Calculated properties

[RPBE] C4 Mo1 Ta4 [I4/m], (001) surface: RPBE-calculated hydrogen adsorption energy ΔE_H* = -0.28 eV
[RPBE] Al1 Fe2 Tm1 [P63/mmc], (0001) surface: RPBE-calculated hydrogen adsorption energy ΔE_H* = -0.66 eV, OH adsorption energy using the revised PBE functional of Hammer, Hansen and Nørskov = -1.59 eV, relative adsorption energy E_ad(H) − E_ad(OH) at the RPBE level = 0.93 eV
[RPBE] Ag1 Cd1 Sb1 [F-43m]: RPBE-calculated hydrogen adsorption energy ΔE_H* = 0.39 eV, OOH adsorption energy using the revised PBE functional of Hammer, Hansen and Nørskov = 3.542 eV, relative adsorption energy E_ad(H) − E_ad(OOH) at the RPBE level = -3.16 eV
[RPBE] Cu1 O1 Zr3 [Cmcm], (130) surface: RPBE-calculated hydrogen adsorption energy ΔE_H* = -0.90 eV
[RPBE] Al1 Be3 Nb2 [P63/mmc], (0001) surface: RPBE-calculated hydrogen adsorption energy ΔE_H* = -0.75 eV, RPBE-calculated sulfur adsorption energy ΔE_S* = -2.32 eV, RPBE adsorption energy of H relative to that of S = 1.58 eV
[RPBE] Al5 Se8 [F-43m], (100) surface: RPBE-calculated hydrogen adsorption energy ΔE_H* = -0.311 eV
[RPBE] Ga1 Ge3 La2 Pd4 [P-4m2], (112) surface: RPBE-calculated hydrogen adsorption energy ΔE_H* = -0.08 eV
[RPBE] Au12 Ba1 [I4/mmm] (remark: +0.03 eV on another face): RPBE-calculated hydrogen adsorption energy ΔE_H* = -0.17 eV
[RPBE] YCoGe [Pnma], (101) surface: RPBE-calculated hydrogen adsorption energy ΔE_H* = -0.87 eV, OH adsorption energy using the revised PBE functional of Hammer, Hansen and Nørskov = -1.67 eV, relative adsorption energy E_ad(H) − E_ad(OH) at the RPBE level = 0.80 eV
[RPBE] Ho2PtGa8 [P4/mmm], (113) surface: RPBE-calculated hydrogen adsorption energy ΔE_H* = -0.13 eV, NH2 adsorption energy using the revised PBE functional of Hammer, Hansen and Nørskov = -0.54 eV, relative adsorption energy E_ad(H) − E_ad(NH2) at the RPBE level = 0.42 eV
[RPBE] Hf1 N1 Ti3 [C2/m], slab: large (remark: −1.22 eV and −0.95 eV on other faces): RPBE-calculated hydrogen adsorption energy ΔE_H* = -1.237 eV
[RPBE] S1 Se2 Zr1 [P21/m], (001) surface: RPBE-calculated hydrogen adsorption energy ΔE_H* = 0.78 eV
[RPBE] Ca1 Zn11 [I41/amd] (remark: relaxed again to a volume 9% larger than its try's): RPBE-calculated hydrogen adsorption energy ΔE_H* = 0.044 eV, CO adsorption energy using the revised PBE functional of Hammer, Hansen and Nørskov = -0.35 eV, relative adsorption energy E_ad(H) − E_ad(CO) at the RPBE level = 0.39 eV
[RPBE] B1 Nb1 Ru1 [Pmma], (001) surface, slab: large: RPBE-calculated hydrogen adsorption energy ΔE_H* = -0.69 eV
[RPBE] orthorhombic ruthenium diboride, (001) surface, slab: large: RPBE-calculated hydrogen adsorption energy ΔE_H* = -0.13 eV, RPBE-calculated nitrogen adsorption energy ΔE_N* = -0.46 eV, RPBE adsorption energy of H relative to that of N = 0.328 eV
[RPBE] CaCu2Si [Pnma], (101) surface: RPBE-calculated hydrogen adsorption energy ΔE_H* = -0.26 eV, OH adsorption energy using the revised PBE functional of Hammer, Hansen and Nørskov = -0.99 eV, relative adsorption energy E_ad(H) − E_ad(OH) at the RPBE level = 0.73 eV
[RPBE] Ba1 Ni2 Si1 [Pmmn], (001) surface: RPBE-calculated hydrogen adsorption energy ΔE_H* = -0.226 eV, CO adsorption energy using the revised PBE functional of Hammer, Hansen and Nørskov = -1.37 eV, relative adsorption energy E_ad(H) − E_ad(CO) at the RPBE level = 1.14 eV
[RPBE] Pd5Sn2 [P4/mmm], (112) surface: RPBE-calculated hydrogen adsorption energy ΔE_H* = -0.44 eV, OH adsorption energy using the revised PBE functional of Hammer, Hansen and Nørskov = 0.49 eV, relative adsorption energy E_ad(H) − E_ad(OH) at the RPBE level = -0.92 eV
[RPBE] Au1 Fe1 Pd6 [Fm-3m], (111) surface: RPBE-calculated hydrogen adsorption energy ΔE_H* = -0.46 eV, RPBE-calculated sulfur adsorption energy ΔE_S* = -1.33 eV, RPBE adsorption energy of H relative to that of S = 0.87 eV
[RPBE] Cu4 Gd1 In1 [F-43m], (100) surface: RPBE-calculated hydrogen adsorption energy ΔE_H* = -0.51 eV, CH3 adsorption energy using the revised PBE functional of Hammer, Hansen and Nørskov = 0.49 eV, relative adsorption energy E_ad(H) − E_ad(CH3) at the RPBE level = -1.00 eV
[RPBE] In4 Ni2 Tm5 [Pbam]: RPBE-calculated hydrogen adsorption energy ΔE_H* = -0.84 eV
[RPBE] Ca1 Cu2 Sr1 [Pmma], (001) surface: RPBE-calculated hydrogen adsorption energy ΔE_H* = -0.156 eV, CO adsorption energy using the revised PBE functional of Hammer, Hansen and Nørskov = -0.81 eV, relative adsorption energy E_ad(H) − E_ad(CO) at the RPBE level = 0.65 eV
[RPBE] tetragonal tungsten monoboride, (100) surface, slab: large: RPBE-calculated hydrogen adsorption energy ΔE_H* = -0.77 eV
[RPBE] Al1 Co2 Mn1 [Fm-3m], (110) surface: RPBE-calculated hydrogen adsorption energy ΔE_H* = -0.76 eV